Simulation summary

| Crystal | System | Theory | Remark | Result |
|---|---|---|---|---|
| the aqueous cleavage of the Si-Si bond of Si(SiH3)(OH)2-SiH3 (a cluster model of silicon) by F⁻ | 4 further explicit waters, etchant at 1 mol/L, associative path | ωB97M-V/C-PCM//B3LYP-D4 | this method missed its lab check | activation free energy at 25 °C (largest rise from the reactants or any earlier minimum) 35.9 kJ mol⁻¹; lg(k/s⁻¹) per bond from Eyring theory at 25 °C and c(etchant) = 1 mol/L 6.5 |
| the aqueous cleavage of the Si-N bond of Si(NH2)(OH)2-NH2 (a cluster model of silicon nitride) by OH⁻ with N(CH3)4⁺ | 3 further explicit waters, etchant at 1 mol/L, its parts already together, associative path | PBE0-D3(BJ)/SMD//B3LYP-D4 | this method missed its lab check; ωB97M-V's Si-N barriers are far below those from measured etch rates | activation free energy at 25 °C (largest rise from the reactants or any earlier minimum) 61.8 kJ mol⁻¹; log10 k (Eyring, per bond, k in s⁻¹, 25 °C, 1 M preassociated etchant) 2.0 |
| H$_3$PO$_4$-induced scission of the Si–O linkage of Si(OH)$_3$-OH in the aqueous phase | plus 2 explicit H2O, etchant conc. 1 M, proceeding associatively | ωB97M-V/SMD//B3LYP-D4 | this method missed its lab check | activation free energy at 25 °C (largest rise from the reactants or any earlier minimum) 55.3 kJ mol⁻¹; lg(k/s⁻¹) per bond from Eyring theory at 25 °C and c(etchant) = 1 mol/L 3.1; log10 of the dilute-limit bimolecular TST rate constant per bond in M⁻¹ s⁻¹ at 25 °C 3.1 |
| aqueous oxidation of the Ge-Ge bond of Ge(OGeH3)2(GeH3)-GeH3 (a cluster model of germanium under its native oxide) by HO2⁻ | stepwise oxidative pathway, 1 M etchant, 3 added explicit waters | LC-ωPBE-D3(BJ)/SMD//B3LYP-D4 | this method missed its lab check; ωB97M-V's barriers for Ge and SiGe are far above those from measured etch rates | activation free energy at 25 °C (largest rise from the reactants or any earlier minimum) 100.6 kJ mol⁻¹; lg(k/s⁻¹) per bond from Eyring theory at 25 °C and c(etchant) = 1 mol/L -4.8 |
| O-O-bond-conserving cleavage of the Si-N bond of Si(NHSiH$_3$)F$_2$-NHSiH$_3$ by anionic HO$_2$⁻ in water (cluster model of silicon nitride) | plus 3 explicit H2O, etchant conc. 1 M, proceeding associatively | PBE0-D3(BJ)/SMD//B3LYP-D4 | this method missed its lab check; ωB97M-V's Si-N barriers are far below those from measured etch rates | activation free energy at 25 °C (largest rise from the reactants or any earlier minimum) 47.5 kJ mol⁻¹; lg(k/s⁻¹) per bond from Eyring theory at 25 °C and c(etchant) = 1 mol/L 4.5 |
| aqueous cleavage of the Si-O bond of Si(OH)3-OAl(OH)3⁻ (a cluster model of a silicate of Al) by F⁻ | plus 3 explicit H2O, etchant conc. 1 M, proceeding associatively | r2SCAN-D4/SMD//B3LYP-D4 | this method missed its lab check; continuum solvation is poor at so high a charge; the metal has fewer neighbors than in many solids, so may react far more easily than its film; the metal may hold too few waters; forms with a further bridge, which can be much lower, were left out | activation free energy at 25 °C (largest rise from the reactants or any earlier minimum) 80.0 kJ mol⁻¹; lg(k/s⁻¹) per bond from Eyring theory at 25 °C and c(etchant) = 1 mol/L -1.2 |
| water-induced Si–Si bond scission in the SiH$_2$(SiH$_3$)-SiH$_3$ cluster model of silicon in aqueous solution | without additional explicit water molecules, etchant 1 mol L⁻¹, direct path (no adduct) | DLPNO-CCSD(T)/CBS//B3LYP-D4 plus ωB97M-V/SMD solvation | this method missed its lab check | activation free energy at 25 °C (largest rise from the reactants or any earlier minimum) 189.3 kJ mol⁻¹; log10 of the pseudo-first-order Eyring rate constant per bond in s⁻¹ at 25 °C in pure water -20.4 |
| the aqueous cleavage of the Si-Si bond of SiH2(SiH3)-SiH3 (a cluster model of silicon) by HF2⁻ | 2 further explicit waters, etchant at 1 mol/L, associative path | r2SCAN-D4/SMD//B3LYP-D4 | this method missed its lab check | activation free energy at 25 °C (largest rise from the reactants or any earlier minimum) 97.8 kJ mol⁻¹; lg(k/s⁻¹) per bond from Eyring theory at 25 °C and c(etchant) = 1 mol/L -4.3 |
| the aqueous cleavage of the Si-O bond of Si(CH3)(OH)2-OSiH3 (a cluster model of a low-k organosilicate) by water | 1 further explicit water, in pure water, direct path with no adduct | PBE0-D3(BJ)/SMD//B3LYP-D4 | this method missed its lab check | activation free energy at 25 °C (largest rise from the reactants or any earlier minimum) 124.2 kJ mol⁻¹; log10 of the pseudo-first-order Eyring rate constant per bond in s⁻¹ at 25 °C in pure water -9.0 |
| F⁻-induced In–O bond scission in the In$_2$O$_3$ model cluster InCl$_2$(H$_2$O)-OIn(OH)$_2$(H$_2$O) in water | extra explicit H2O: 3, etchant: 1 mol/L, path: alternative to lowest found, mechanism: metal binds incoming group first | PBE0-D3(BJ)/SMD//B3LYP-D4 | this method missed its lab check; the metal has fewer neighbors than in many solids, so may react far more easily than its film; the metal may hold too few waters; ωB97M-V's barriers on metals are below measured ones; forms with a further bridge, which can be much lower, were left out | activation free energy at 25 °C (largest rise from the reactants or any earlier minimum) 51.9 kJ mol⁻¹ |
| Al-As bond breaking by HCl(aq) in AlAs modeled as an Al(OH)$_2$(H$_2$O)-AsH$_2$ cluster | 1 M pre-complexed etchant, +3 explicit H2O, direct reaction, no adduct formed | ωB97M-V/C-PCM//B3LYP-D4 | this method missed its lab check; the metal has fewer neighbors than in many solids, so may react far more easily than its film; the metal may hold too few waters; ωB97M-V's barriers on metals are below measured ones | Δ‡G at 25 °C (greatest increase from the reactants or any preceding local minimum, counting those off the path) 65.7 kJ mol⁻¹; log10 k (Eyring, per bond, k in s⁻¹, 25 °C, 1 M preassociated etchant) 1.3 |
| W-N bond-breaking reaction in wet etching of an oxidized tungsten nitride surface (modeled as the cluster WO$_2$(OH)-NHWO$_2$OH) by aqueous HCl | microsolvated by 3 additional H2O, c(preassociated etchant) = 1 mol/L, entering ligand first adds to the metal center | ωB97M-V/C-PCM//B3LYP-D4 | this method missed its lab check; the metal has fewer neighbors than in many solids, so may react far more easily than its film; the metal may hold too few waters; ωB97M-V's barriers on metals are below measured ones; forms with a further bridge, which can be much lower, were left out | activation free energy at 25 °C (largest rise from the reactants or any earlier minimum) 40.9 kJ mol⁻¹; log10 k (Eyring, per bond, k in s⁻¹, 25 °C, 1 M preassociated etchant) 5.6 |
| aqueous cleavage of the Ge-Ge bond of GeH3-GeH3 (a cluster model of germanium) by F⁻ with NH4⁺ | 1 M pre-complexed etchant, +3 explicit H2O, direct reaction, no adduct formed | ωB97M-V/C-PCM//B3LYP-D4 | this method missed its lab check; ωB97M-V's barriers for Ge and SiGe are far above those from measured etch rates | activation free energy at 25 °C (largest rise from the reactants or any earlier minimum) 144.2 kJ mol⁻¹; log10 k (Eyring, per bond, k in s⁻¹, 25 °C, 1 M preassociated etchant) -12.5 |
| H$_3$PO$_4$-assisted aqueous Si–N bond hydrolysis at Si(NH$_2$)$_2$-NH in the cyclic silicon nitride cluster model Si(NH$_2$)$_2$NH(SiH$_2$NH) | plus 3 explicit H2O, etchant conc. 1 M, proceeding associatively | ωB97M-V/C-PCM//B3LYP-D4 | this method missed its lab check; ωB97M-V's Si-N barriers are far below those from measured etch rates | activation free energy at 25 °C (largest rise from the reactants or any earlier minimum) 18.2 kJ mol⁻¹; lg(k/s⁻¹) per bond from Eyring theory at 25 °C and c(etchant) = 1 mol/L 9.6 |
| Si–O bond-breaking reaction between the F⁻ ion and Si(OH)$_3$-OH under aqueous conditions | plus 4 explicit H2O, etchant conc. 1 M, proceeding associatively | ωB97M-V/SMD//B3LYP-D4 | this method missed its lab check | activation free energy at 25 °C (largest rise from the reactants or any earlier minimum) 70.9 kJ mol⁻¹; lg(k/s⁻¹) per bond from Eyring theory at 25 °C and c(etchant) = 1 mol/L 0.4; log10 of the dilute-limit bimolecular TST rate constant per bond in M⁻¹ s⁻¹ at 25 °C 0.4 |
| F⁻-induced Si–O bond scission in the SiO$_2$ model cluster SiF$_3$-OSiH$_3$ in water | 1 M etchant, 4 more waters treated explicitly, associative channel, distinct from the lowest-lying path found | DLPNO-CCSD(T)/CBS//B3LYP-D4 plus ωB97M-V/SMD solvation | this method missed its lab check; rough, as a constrained structure stands in for a saddle | activation free energy at 25 °C (largest rise from the reactants or any earlier minimum) 38.3 kJ mol⁻¹ |
| aqueous Si(SiH$_3$)$_3$–Br + F⁻ reaction (Si–Br scission, cluster model of Si after halogen etching) | plus 3 explicit H2O, etchant conc. 1 M, proceeding associatively | LC-ωPBE-D3(BJ)/SMD//B3LYP-D4 | this method missed its lab check; rough, as its top isn't a saddle | activation free energy at 25 °C (largest rise from the reactants or any earlier minimum) 38.6 kJ mol⁻¹; lg(k/s⁻¹) per bond from Eyring theory at 25 °C and c(etchant) = 1 mol/L 6.0 |
| Si-N bond breaking by aqueous NH$_4$⁺/HF$_2$⁻ etchant in the Si nitride model cluster SiH(OH)$_2$-NHSiH$_3$ | 1 M pre-complexed etchant, +3 explicit H2O, associative route, alternative to the lowest route found | r2SCAN-D4/SMD//B3LYP-D4 | this method missed its lab check; ωB97M-V's Si-N barriers are far below those from measured etch rates | activation free energy at 25 °C (largest rise from the reactants or any earlier minimum) 46.1 kJ mol⁻¹ |
| Si-O bond breaking by HF(aq) in SiO$_2$ modeled as a Si(OH)$_3$-OSi(OH)$_3$ cluster | 1 extra explicit H2O, etchant concentration 1 mol/L, stepwise via adduct | ωB97M-V/C-PCM//B3LYP-D4 | this method missed its lab check | activation free energy at 25 °C (largest rise from the reactants or any earlier minimum) 72.6 kJ mol⁻¹; lg(k/s⁻¹) per bond from Eyring theory at 25 °C and c(etchant) = 1 mol/L 0.1 |
| Zr-O bond breaking by H$_3$PO$_4$(aq) in ZrO$_2$ modeled as a Zr(OH)F$_2$-OZr(OH)$_3$ cluster | 1 M etchant, 3 more waters treated explicitly, bond from the metal to the incoming group forms first | r2SCAN-D4/SMD//B3LYP-D4 | this method missed its lab check; the metal has fewer neighbors than in many solids, so may react far more easily than its film; the metal may hold too few waters; ωB97M-V's barriers on metals are below measured ones; forms with a further bridge, which can be much lower, were left out | activation free energy at 25 °C (largest rise from the reactants or any earlier minimum) 50.4 kJ mol⁻¹; lg(k/s⁻¹) per bond from Eyring theory at 25 °C and c(etchant) = 1 mol/L 4.0 |
| reaction of HF$_2$⁻(aq) with the low-k SiOCH model cluster Si(CH$_3$)(OH)$_2$-OSiH$_3$ that cleaves the Si–O bond | 1 extra explicit H2O, etchant concentration 1 mol/L, stepwise via adduct | ωB97M-V/SMD//B3LYP-D4 | this method missed its lab check; with so few waters the barrier may be far off | activation free energy at 25 °C (largest rise from the reactants or any earlier minimum) 52.6 kJ mol⁻¹; lg(k/s⁻¹) per bond from Eyring theory at 25 °C and c(etchant) = 1 mol/L 3.6; log10 of the dilute-limit bimolecular TST rate constant per bond in M⁻¹ s⁻¹ at 25 °C 3.6 |
| aqueous cleavage of the Si-N bond of SiCl(OH)2-NHSiH3 (a cluster model of nitride with leftover Cl) by H2F3⁻ | plus 3 explicit H2O, etchant conc. 1 M, proceeding associatively | r2SCAN-D4/SMD//B3LYP-D4 | this method missed its lab check; ωB97M-V's Si-N barriers are far below those from measured etch rates | activation free energy at 25 °C (largest rise from the reactants or any earlier minimum) 29.3 kJ mol⁻¹; lg(k/s⁻¹) per bond from Eyring theory at 25 °C and c(etchant) = 1 mol/L 7.7 |
| MoO$_2$(OH)–OMoO$_2$OH + H2O (aqueous Mo–O cleavage, MoO$_3$ cluster model) | +3 explicit H2O, pure H2O, hydrolysis | LC-ωPBE-D3(BJ)/SMD//B3LYP-D4 | this method missed its lab check; the metal has fewer neighbors than in many solids, so may react far more easily than its film; the metal may hold too few waters; ωB97M-V's barriers on metals are below measured ones; forms with a further bridge, which can be much lower, were left out | activation free energy at 25 °C (largest rise from the reactants or any earlier minimum) 30.9 kJ mol⁻¹; log10 of the pseudo-first-order Eyring rate constant per bond in s⁻¹ at 25 °C in pure water 7.4 |
| F⁻-induced Si–O bond scission in the SiO$_2$ model cluster Si(OSiH$_3$)F$_2$-OSiH$_3$ in water | plus 4 explicit H2O, etchant conc. 1 M, proceeding associatively | ωB97M-V/C-PCM//B3LYP-D4 | this method missed its lab check | activation free energy at 25 °C (largest rise from the reactants or any earlier minimum) 51.4 kJ mol⁻¹; lg(k/s⁻¹) per bond from Eyring theory at 25 °C and c(etchant) = 1 mol/L 3.8 |